Crystal, Space group, System, Method, Remark, Relative total energy (P31c phase taken as zero) [meV atom⁻¹]
γ-Si3N4, Fd-3m, -, DFT (PBE), doubtful: it includes the strain energy of another functional's geometry, 136.2
β-trigermanium tetranitride, P63/m, initialized in the P63/m phase, DFT (PBEsol), -, 2.03